Calculated properties

formula & symmetry & method & V/N [Å^3/atom] \\
\hline
CrMoN$_3$F$_3$ & Cm & PET-OMat-S (machine-learned potential) & 15 \\